## cubic FrCsAgInCl6 [No. 216]
PBEsol+SOC results
remark: doubtful: it includes the strain energy of another functional's geometry
enthalpy of mixing ΔH_mix from the Fm-3m end members Fr2AgInCl6 and Cs2AgInCl6: 0.162 meV atom⁻¹